With r²SCAN, we obtain for SrCaOBrCl (C2/m) a magnetic moment per atom of 0.00 μB per atom.
Calculations on the (110) surface of IrAl₂ (I4/mmm) with r²SCAN yield a work function of 4.56 eV.
With r²SCAN, we obtain for WSi2P4 (R3m) a crystal density of 4.51 g/cm^3, an E_compound − E_competing phases of -20 meV atom⁻¹ and an energy of cohesion of 4.71 eV atom⁻¹.
With HSE06, we obtain for Ca₃CdO₄ (Cmmm) an electron Fermi-surface complexity factor calculated with the HSE06 hybrid functional of 1, an effective mass m* of electrons along the axis of smallest mass from the HSE06 hybrid functional of 0.36 m_0, a maximum eigenvalue of the electron effective mass tensor at the HSE06 level of 0.37 m_0, a min[E_CB2(k) − E_CB1(k)] for k near the CBM (HSE06) of 1.66 eV, an assured electron complexity factor (HSE06) of 1 and an assured m*_DOS,e (HSE06) of 0.36 m_0.
Calculations on CsIn₄As₃S₂ (P4̄m2) with r²SCAN+rVV10 yield a modulus of rigidity (G) of 22 GPa and an E of 57 GPa.
Calculations on BiBeSiBO6 (Pca21) with r²SCAN yield an ε_elec from r2SCAN of 3.92.
With r²SCAN+rVV10, we obtain for NaTaSe₂ (P6₃/mmc) (elements: metals) a lowest antisite pair formation energy of 5.58 eV.
With r²SCAN, we obtain for RuPtGa₂ (Fm3̄m) a heat of formation of -0.47 eV atom⁻¹.
Calculations on Sc₄Al₂N₃ (P3̄m1) with r²SCAN yield a volume per atom of 14.2 Å3/atom.
Calculations on the (102) surface of LiCa₂IBr₂ClF (P2₁/m) with r²SCAN+rVV10 (remark: perhaps lowered by a distortion) yield a surface energy γ of 0.24 J/m2.
Calculations on TlLuO₂ (R3̄m) with r²SCAN yield a crystal density of 10.52 g/cm^3, an E_compound − E_competing phases of 100 meV atom⁻¹ and an energy of cohesion of 5.55 eV atom⁻¹.
With r²SCAN, we obtain for CuHf2CS2 (P3m1) a crystal density of 8.76 g/cm^3, an E_compound − E_competing phases of 56 meV atom⁻¹, an energy of cohesion of 6.26 eV atom⁻¹ and a density of states at the Fermi level of 0.18 per eV per atom.
Calculations on Ga₂Si₂O₇ (C2/m) with HSE06 yield a calculated E_gap of 5.74 eV.
Calculations on NaLi4CuAs2 (R3m) with r²SCAN yield a crystal density of 3.74 g/cm^3 and an energy of cohesion of 2.73 eV atom⁻¹.
Calculations on the (110) surface of Mg2TeO5 (Cmcm) with r²SCAN yield a surface energy γ of 0.84 J/m2.
Calculations on CoAl (P2₁3) (without spin polarization) with r²SCAN yield a calculated E_gap of 0.06 eV. In experiments on CoAl (Pm-3m), the band gap is 0 eV (metallic, no gap).
With r²SCAN+rVV10, we obtain for the (101̄2) surface of NaGeP (P6₃mc) (remark: may be polar) a surface energy γ of 0.86 J/m2.
With r²SCAN, we obtain for Pd₇Te₃ (C2/m) a bulk modulus of 108 GPa.
With r²SCAN, we obtain for La2Gd4O9 (C2/m) (remark: the magnetic order is undecided) a maximum on-site magnetic moment of 6.85 Bohr magnetons and an E(lowest non-FM order) − E(FM) of -3 meV per magnetic atom.
Calculations on Y₂Se₃ (C2/m) with r²SCAN+rVV10 yield a heat of formation of -2.14 eV atom⁻¹.
Calculations on the (101) surface of CaPt₂Al₂ (I4/mmm) with r²SCAN yield a work function of 3.25 eV.
With HSE06, we obtain for Lu₂IrO₆ (P4₂/mnm) a calculated lowest direct bandgap of 1.70 eV.
Calculations on Cs₂CaLa₂Ti₄O₁₃ (Cmc2₁) with r²SCAN yield a bulk modulus of 68 GPa.
With r²SCAN+U, we obtain for LuBi₃O₆ (P1̄) a volume per atom of 17.1 Å3/atom.